Calculated properties

We ran r²SCAN ΔSCF on r²SCAN+rVV10 geometries on a surface Ru atom (bonded to 9 Ru, and to As of the adsorbate; 1.2 Å below the adsorbate-free surface's top heavy atom) beside intact adsorbed AsH3 on Ru(0001)-p(2×2)-O (θ = 1/4, hcp sites) (coverage 0.99 × 10¹⁴ cm⁻²) (remark: its lab check passed, but had no case like this; at best metastable, as a reacted form is lower) and found that its Ru 3d5/2 core-level binding energy relative to E$_F$ (calibrated against one experimental peak) is 279.64 eV, its binding energy offset of the ruthenium 3d5/2 photoemission peak from the substrate's own peak is -0.36 eV, its initial-state Ru 3d5/2 chemical shift referenced to the substrate signal is -0.40 eV and its final-state relaxation term in BE(Ru 3d5/2) − BE(substrate Ru 3d5/2) is 0.04 eV.